Relaxed structures from a DFT study of Au on Si's site at the perfect 60° dislocation in Si (Fd-3m)

They can include metastable forms and reference structures, such as a clean host or a free molecule. Learned potentials proposed many of the starting structures, and made any amorphous part.

The defect in the dipole's cell (AuSi575, charge -1), relaxed in r2SCAN:
576
Lattice="18.2425 -18.9558 -1.0481 21.6862 18.9558 0.6063 0 0 15.3992" pbc="T T T"
Si 23.839 -0.395 -0.194
Si 25.981 0.449 -0.222
Si 17.632 -2.764 -0.063
Si 19.812 -16.201 0.015
Si 22.099 -15.403 0.026
Si 22.264 -5.926 0.046
Si 15.482 -3.6 0.008
Si 22.118 -3.558 -0.039
Si 24.328 -2.734 -0.022
Si 15.409 -15.457 0.097
Si 22.268 -13.035 0.074
Si 17.82 -12.262 0.098
Si 24.543 -12.274 0.112
Si 17.882 -9.9 0.113
Si 24.591 -9.881 0.107
Si 20.095 -9.091 0.084
Si 20.051 -6.726 0.051
Si 26.841 -6.661 0.113
Si 15.643 -5.953 0.09
Si 29.091 -3.34 0.113
Si 11.302 -3.179 0.146
Si 15.609 -13.101 0.152
Si 13.538 -9.155 0.183
Si 26.847 -9.083 0.162
Si 13.501 -6.836 0.151
Si 29.09 -5.78 0.17
Si 31.528 -2.761 0.283
Si 10.895 -0.931 0.333
Si 11.341 -9.889 0.354
Si 32.063 -0.486 0.426
Si 9.129 -6.141 0.488
Si 38.791 -0.427 0.511
Si 6.914 -6.779 0.609
Si 9.146 -3.855 0.591
Si 34.358 0.361 0.553
Si 4.99 -2.744 0.759
Si 34.853 2.701 0.781
Si 33.022 6.759 0.9
Si 5.434 -0.409 0.972
Si 7.709 0.31 1.041
Si 1.14 0.412 0.974
Si 29.083 0.994 0.963
Si 30.783 3.803 0.969
Si 30.816 6.102 1.017
Si 8.398 2.619 1.135
Si 28.597 9.872 1.148
Si 28.599 3.198 1.29
Si 10.842 3.287 1.34
Si 10.841 5.741 1.293
Si 26.442 6.823 1.335
Si 13.088 9.057 1.308
Si 26.397 9.14 1.309
Si 17.68 5.907 1.426
Si 24.302 5.935 1.389
Si 13.095 6.631 1.354
Si 19.891 6.706 1.425
Si 19.838 9.069 1.396
Si 15.346 9.856 1.367
Si 22.049 9.877 1.374
Si 15.391 12.249 1.361
Si 22.096 12.236 1.394
Si 17.665 13.015 1.408
Si 24.301 13.07 1.35
Si 24.456 15.421 1.42
Si 15.626 2.722 1.49
Si 22.318 2.747 1.533
Si 17.834 3.542 1.507
Si 24.468 3.582 1.463
Si 17.829 15.384 1.458
Si 20.115 16.185 1.474
Si 13.98 -0.459 1.673
Si 20.55 -0.414 1.719
Si 27.265 -0.256 1.695
Si 16.119 0.385 1.658
Si 22.728 0.405 1.721
Si 18.743 -15.4 1.949
Si 18.763 -3.57 1.877
Si 25.573 -3.482 1.931
Si 14.38 -2.81 1.927
Si 20.948 -2.762 1.862
Si 16.504 -16.241 1.977
Si 18.923 -13.04 2.008
Si 21.163 -12.237 1.999
Si 21.221 -9.869 2.007
Si 16.787 -9.106 2.043
Si 23.46 -9.077 2.021
Si 16.738 -6.75 2.015
Si 23.431 -6.695 1.981
Si 18.923 -5.932 1.967
Si 25.667 -5.872 2.015
Si 12.367 -3.908 2.05
Si 27.819 -2.584 1.98
Si 14.548 -12.28 2.085
Si 14.602 -9.939 2.105
Si 27.976 -9.922 2.107
Si 30.233 -6.62 2.126
Si 12.437 -6.19 2.128
Si 32.524 -5.883 2.239
Si 10.236 -9.163 2.315
Si 32.64 -3.498 2.265
Si 34.987 -2.766 2.342
Au 31.101 0.65 2.288
Si 10.231 -6.863 2.373
Si 35.488 -0.432 2.429
Si 37.758 0.376 2.447
Si 5.865 -5.958 2.557
Si 8.127 -2.949 2.551
Si 5.939 -3.633 2.652
Si 33.834 3.568 2.736
Si 10.848 -0.898 2.778
Si 34.026 5.908 2.802
Si 2.186 -0.396 2.9
Si 4.475 0.407 2.94
Si 31.596 2.928 2.943
Si 8.57 -0.668 2.962
Si 4.947 2.744 2.998
Si 29.723 6.829 2.986
Si 29.696 9.131 3.042
Si 7.296 3.465 3.062
Si 7.418 5.856 3.093
Si 27.558 6.044 3.238
Si 9.708 6.598 3.195
Si 11.965 9.901 3.214
Si 25.309 9.941 3.226
Si 12.151 2.622 3.32
Si 14.288 5.874 3.3
Si 16.523 6.687 3.338
Si 23.195 6.727 3.312
Si 16.484 9.066 3.302
Si 23.138 9.082 3.292
Si 18.722 9.856 3.321
Si 18.773 12.225 3.332
Si 25.344 12.266 3.261
Si 21.013 13.028 3.33
Si 25.568 2.796 3.406
Si 14.398 3.491 3.379
Si 21.18 3.556 3.437
Si 27.655 3.718 3.353
Si 21.011 5.915 3.356
Si 21.188 15.389 3.389
Si 23.431 16.222 3.373
Si 12.694 0.304 3.501
Si 18.998 2.745 3.453
Si 17.229 -0.425 3.625
Si 19.393 0.398 3.614
Si 26.137 0.491 3.635
Si 23.961 -0.384 3.659
Si 22.124 -3.55 3.807
Si 17.641 -2.768 3.793
Si 24.341 -2.734 3.823
Si 19.812 -16.195 3.864
Si 15.468 -15.424 3.915
Si 22.097 -15.393 3.874
Si 22.269 -13.027 3.922
Si 17.839 -12.249 3.943
Si 20.103 -9.083 3.931
Si 20.057 -6.718 3.896
Si 15.645 -5.956 3.944
Si 22.271 -5.918 3.892
Si 15.495 -3.601 3.852
Si 11.223 -2.998 3.86
Si 15.631 -13.074 3.983
Si 24.545 -12.263 3.958
Si 17.891 -9.889 3.959
Si 24.597 -9.869 3.954
Si 26.855 -9.067 4.01
Si 26.855 -6.637 3.962
Si 29.108 -5.739 4.02
Si 29.122 -3.278 3.962
Si 13.545 -9.178 4.063
Si 13.516 -6.869 4.055
Si 11.341 -9.894 4.21
Si 31.554 -2.564 4.165
Si 32.243 -0.223 4.195
Si 9.138 -6.096 4.325
Si 6.922 -6.753 4.45
Si 9.138 -3.797 4.415
Si 38.797 -0.43 4.365
Si 34.523 0.406 4.387
Si 5.015 -2.745 4.625
Si 34.935 2.744 4.581
Si 1.126 0.419 4.817
Si 33.014 6.756 4.758
Si 5.534 -0.42 4.862
Si 30.765 3.892 4.88
Si 30.786 6.167 4.918
Si 7.879 0.289 4.979
Si 8.431 2.626 4.995
Si 28.6 9.895 4.992
Si 10.848 5.746 5.147
Si 26.428 6.859 5.124
Si 26.394 9.17 5.127
Si 10.857 3.296 5.198
Si 24.3 5.942 5.232
Si 13.099 6.634 5.205
Si 13.091 9.059 5.159
Si 19.838 9.069 5.247
Si 15.347 9.856 5.219
Si 22.05 9.877 5.224
Si 15.394 12.247 5.217
Si 22.098 12.238 5.246
Si 24.307 13.069 5.21
Si 15.614 2.722 5.337
Si 28.703 2.998 5.329
Si 24.452 3.586 5.316
Si 17.676 5.904 5.277
Si 19.889 6.704 5.277
Si 17.667 13.013 5.26
Si 17.833 15.38 5.31
Si 24.472 15.423 5.283
Si 20.115 16.183 5.324
Si 22.307 2.752 5.374
Si 17.83 3.536 5.357
Si 13.848 -0.504 5.496
Si 20.568 -0.414 5.544
Si 16.014 0.374 5.492
Si 22.735 0.41 5.528
Si 27.275 -0.301 5.649
Si 18.77 -3.571 5.73
Si 20.953 -2.761 5.71
Si 16.506 -16.231 5.826
Si 18.748 -15.401 5.804
Si 23.425 -6.701 5.831
Si 18.935 -5.929 5.817
Si 12.295 -3.737 5.813
Si 25.558 -3.499 5.782
Si 14.383 -2.812 5.764
Si 27.807 -2.623 5.835
Si 18.924 -13.04 5.859
Si 14.593 -12.274 5.935
Si 21.164 -12.239 5.852
Si 21.219 -9.87 5.858
Si 16.802 -9.095 5.893
Si 23.459 -9.082 5.871
Si 16.751 -6.741 5.865
Si 12.389 -6.061 5.944
Si 25.661 -5.883 5.866
Si 14.63 -9.949 5.964
Si 27.979 -9.914 5.955
Si 30.237 -6.606 5.972
Si 32.524 -5.86 6.078
Si 32.646 -3.461 6.103
Si 10.238 -9.139 6.159
Si 10.223 -6.837 6.214
Si 34.998 -2.758 6.194
Si 31.427 0.668 6.193
Si 35.53 -0.432 6.298
Si 37.791 0.381 6.314
Si 5.882 -5.954 6.413
Si 8.187 -2.949 6.425
Si 29.137 0.89 6.37
Si 5.982 -3.624 6.516
Si 34.001 3.627 6.553
Si 34.072 5.953 6.647
Si 2.165 -0.39 6.73
Si 4.436 0.419 6.749
Si 31.812 2.949 6.675
Si 4.946 2.751 6.839
Si 8.768 -0.725 6.92
Si 7.296 3.481 6.902
Si 7.418 5.868 6.938
Si 29.69 6.894 6.859
Si 29.69 9.185 6.904
Si 9.709 6.607 7.043
Si 27.555 3.896 7.128
Si 27.494 6.182 7.059
Si 23.143 9.085 7.142
Si 11.967 9.911 7.062
Si 25.325 9.918 7.082
Si 25.361 12.254 7.115
Si 12.152 2.591 7.178
Si 14.394 3.48 7.232
Si 14.284 5.865 7.152
Si 21.017 5.913 7.205
Si 16.519 6.681 7.188
Si 23.201 6.73 7.162
Si 16.482 9.061 7.151
Si 18.72 9.854 7.171
Si 18.771 12.222 7.183
Si 21.009 13.026 7.179
Si 21.181 15.387 7.238
Si 23.416 16.229 7.215
Si 18.999 2.742 7.301
Si 25.548 2.797 7.251
Si 21.182 3.552 7.288
Si 17.227 -0.421 7.438
Si 12.755 0.277 7.425
Si 19.405 0.396 7.439
Si 23.836 -0.399 7.499
Si 25.976 0.449 7.476
Si 17.632 -2.763 7.635
Si 19.82 -16.199 7.719
Si 22.105 -15.4 7.728
Si 20.054 -6.722 7.749
Si 22.266 -5.924 7.743
Si 15.482 -3.599 7.707
Si 22.116 -3.558 7.658
Si 24.325 -2.737 7.671
Si 15.478 -15.432 7.781
Si 15.634 -13.081 7.846
Si 22.272 -13.032 7.775
Si 17.84 -12.25 7.796
Si 24.547 -12.269 7.812
Si 17.891 -9.891 7.811
Si 24.596 -9.874 7.806
Si 20.102 -9.085 7.783
Si 26.849 -6.645 7.813
Si 15.644 -5.951 7.789
Si 29.106 -3.296 7.82
Si 11.301 -3.177 7.846
Si 13.54 -9.15 7.882
Si 26.853 -9.072 7.861
Si 13.502 -6.832 7.85
Si 29.103 -5.752 7.873
Si 31.548 -2.62 8.032
Si 10.893 -0.929 8.033
Si 11.34 -9.879 8.053
Si 32.237 -0.304 8.135
Si 9.128 -6.138 8.19
Si 38.821 -0.429 8.234
Si 34.515 0.398 8.231
Si 6.909 -6.766 8.318
Si 9.146 -3.853 8.291
Si 34.946 2.735 8.446
Si 4.989 -2.743 8.459
Si 30.794 3.849 8.628
Si 33.023 6.771 8.595
Si 5.429 -0.408 8.673
Si 7.707 0.31 8.742
Si 1.159 0.412 8.687
Si 30.807 6.136 8.72
Si 29.06 0.917 8.822
Si 8.396 2.62 8.835
Si 28.589 9.888 8.864
Si 28.634 3.164 9.02
Si 10.841 3.288 9.04
Si 10.841 5.742 8.992
Si 26.428 6.833 9.029
Si 13.089 9.058 9.005
Si 26.391 9.149 9.007
Si 24.3 13.075 9.047
Si 17.681 5.903 9.122
Si 24.292 5.939 9.09
Si 13.095 6.632 9.053
Si 19.89 6.706 9.123
Si 19.839 9.069 9.095
Si 15.346 9.857 9.064
Si 22.048 9.879 9.072
Si 22.096 12.239 9.093
Si 15.393 12.253 9.057
Si 17.669 13.014 9.111
Si 24.455 15.426 9.119
Si 15.624 2.72 9.188
Si 22.302 2.747 9.233
Si 17.833 3.539 9.204
Si 24.448 3.585 9.168
Si 17.837 15.381 9.164
Si 20.122 16.185 9.179
Si 13.98 -0.46 9.372
Si 20.541 -0.416 9.413
Si 27.194 -0.29 9.424
Si 16.12 0.384 9.356
Si 22.715 0.404 9.413
Si 18.761 -3.57 9.576
Si 25.55 -3.496 9.63
Si 14.38 -2.81 9.627
Si 20.946 -2.763 9.56
Si 16.512 -16.239 9.686
Si 18.749 -15.4 9.656
Si 18.924 -13.04 9.71
Si 21.164 -12.239 9.701
Si 21.219 -9.871 9.708
Si 16.794 -9.1 9.742
Si 23.458 -9.081 9.721
Si 16.74 -6.747 9.714
Si 23.424 -6.7 9.681
Si 18.924 -5.931 9.666
Si 25.658 -5.882 9.714
Si 12.367 -3.907 9.75
Si 27.792 -2.606 9.68
Si 14.571 -12.265 9.779
Si 14.61 -9.928 9.803
Si 27.975 -9.923 9.805
Si 30.232 -6.623 9.822
Si 12.437 -6.19 9.828
Si 32.523 -5.887 9.929
Si 10.236 -9.162 10.017
Si 32.642 -3.499 9.961
Si 34.989 -2.765 10.046
Si 31.172 0.713 9.958
Si 10.231 -6.862 10.074
Si 35.501 -0.433 10.153
Si 37.77 0.378 10.164
Si 5.862 -5.951 10.264
Si 8.127 -2.948 10.252
Si 5.938 -3.627 10.355
Si 33.946 3.609 10.39
Si 10.849 -0.897 10.478
Si 31.741 2.935 10.496
Si 34.051 5.941 10.491
Si 2.19 -0.397 10.615
Si 4.477 0.407 10.647
Si 8.571 -0.667 10.662
Si 4.946 2.744 10.703
Si 29.717 6.828 10.696
Si 7.295 3.465 10.763
Si 7.418 5.856 10.794
Si 29.697 9.132 10.75
Si 27.541 6.065 10.93
Si 9.708 6.597 10.894
Si 11.964 9.899 10.911
Si 25.302 9.95 10.923
Si 12.151 2.621 11.019
Si 27.63 3.744 11.035
Si 14.288 5.871 10.998
Si 16.526 6.679 11.033
Si 23.188 6.731 11.013
Si 16.488 9.055 10.993
Si 23.135 9.086 10.991
Si 18.724 9.853 11.021
Si 18.776 12.221 11.033
Si 25.341 12.273 10.959
Si 21.015 13.027 11.031
Si 25.553 2.798 11.103
Si 14.399 3.489 11.078
Si 21.171 3.557 11.138
Si 21.006 5.915 11.056
Si 21.19 15.388 11.095
Si 23.433 16.222 11.077
Si 12.695 0.303 11.2
Si 18.992 2.744 11.153
Si 17.228 -0.426 11.325
Si 19.391 0.397 11.313
Si 26.081 0.483 11.344
Si 23.919 -0.392 11.358
Si 22.113 -3.556 11.507
Si 17.641 -2.77 11.493
Si 24.327 -2.74 11.525
Si 19.803 -16.197 11.576
Si 15.447 -15.44 11.619
Si 22.091 -15.396 11.58
Si 22.265 -13.031 11.625
Si 17.831 -12.257 11.644
Si 20.098 -9.088 11.631
Si 20.052 -6.723 11.596
Si 15.643 -5.959 11.645
Si 22.265 -5.924 11.592
Si 15.493 -3.604 11.552
Si 11.224 -2.998 11.559
Si 15.621 -13.084 11.685
Si 24.54 -12.269 11.659
Si 17.886 -9.895 11.66
Si 24.591 -9.877 11.655
Si 26.848 -9.079 11.71
Si 26.84 -6.654 11.662
Si 29.092 -5.769 11.718
Si 29.084 -3.319 11.661
Si 13.543 -9.185 11.762
Si 13.514 -6.874 11.755
Si 11.337 -9.906 11.909
Si 31.509 -2.655 11.867
Si 32.051 -0.314 11.891
Si 9.139 -6.096 12.027
Si 34.389 0.397 12.036
Si 9.138 -3.797 12.116
Si 38.782 -0.429 12.088
Si 6.924 -6.753 12.152
Si 5.015 -2.742 12.328
Si 34.903 2.724 12.285
Si 1.117 0.418 12.53
Si 30.805 3.778 12.515
Si 33.013 6.741 12.454
Si 5.539 -0.419 12.566
Si 30.802 6.078 12.583
Si 7.882 0.289 12.68
Si 8.432 2.625 12.695
Si 28.601 9.894 12.696
Si 10.847 5.743 12.846
Si 26.418 6.88 12.816
Si 26.389 9.185 12.821
Si 10.857 3.294 12.898
Si 24.297 5.947 12.93
Si 13.099 6.629 12.903
Si 13.09 9.052 12.855
Si 19.838 9.067 12.948
Si 15.351 9.837 12.907
Si 22.049 9.877 12.926
Si 15.401 12.22 12.897
Si 22.098 12.237 12.948
Si 24.307 13.067 12.913
Si 15.614 2.721 13.038
Si 28.688 3.029 12.984
Si 24.446 3.592 13.015
Si 17.676 5.903 12.977
Si 19.889 6.702 12.979
Si 17.666 13.009 12.958
Si 17.83 15.378 13.014
Si 24.474 15.421 12.986
Si 20.111 16.183 13.027
Si 22.301 2.754 13.072
Si 17.829 3.535 13.059
Si 13.848 -0.505 13.196
Si 20.56 -0.415 13.248
Si 16.015 0.373 13.193
Si 22.723 0.411 13.237
Si 27.219 -0.33 13.327
Si 18.768 -3.574 13.431
Si 20.951 -2.763 13.413
Si 16.464 -16.239 13.542
Si 18.719 -15.408 13.511
Si 23.417 -6.709 13.532
Si 18.932 -5.933 13.518
Si 12.295 -3.74 13.513
Si 25.543 -3.51 13.483
Si 14.383 -2.814 13.465
Si 27.788 -2.646 13.535
Si 18.91 -13.048 13.563
Si 14.578 -12.289 13.636
Si 21.154 -12.246 13.553
Si 21.212 -9.877 13.559
Si 16.795 -9.103 13.593
Si 23.452 -9.089 13.572
Si 16.748 -6.746 13.566
Si 12.389 -6.065 13.644
Si 25.651 -5.895 13.567
Si 14.623 -9.96 13.664
Si 27.974 -9.924 13.654
Si 30.229 -6.631 13.668
Si 32.527 -5.92 13.754
Si 32.645 -3.549 13.776
Si 10.24 -9.148 13.857
Si 10.223 -6.844 13.913
Si 34.97 -2.769 13.889
Si 31.327 0.601 13.905
Si 35.397 -0.421 13.989
Si 37.705 0.379 14.007
Si 29.048 0.915 13.974
Si 5.883 -5.955 14.113
Si 8.188 -2.949 14.125
Si 5.984 -3.625 14.217
Si 33.961 3.598 14.261
Si 34.058 5.93 14.348
Si 2.167 -0.393 14.433
Si 31.779 2.885 14.389
Si 4.437 0.419 14.451
Si 4.947 2.749 14.541
Si 29.711 6.844 14.535
Si 8.772 -0.725 14.62
Si 7.296 3.479 14.602
Si 7.416 5.864 14.638
Si 29.702 9.145 14.588
Si 27.492 6.208 14.741
Si 9.707 6.6 14.742
Si 27.548 3.935 14.797
Si 23.144 9.084 14.843
Si 11.963 9.895 14.759
Si 25.326 9.915 14.786
Si 25.362 12.251 14.817
Si 12.153 2.591 14.879
Si 25.56 2.798 14.933
Si 14.394 3.48 14.933
Si 14.284 5.865 14.852
Si 21.019 5.912 14.908
Si 16.519 6.681 14.889
Si 23.203 6.73 14.865
Si 16.481 9.06 14.851
Si 18.719 9.852 14.871
Si 18.77 12.22 14.882
Si 21.009 13.024 14.88
Si 21.181 15.385 14.938
Si 23.417 16.226 14.916
Si 19.001 2.744 15.004
Si 21.185 3.552 14.992
Si 17.228 -0.421 15.141
Si 12.756 0.277 15.124
Si 19.405 0.397 15.145
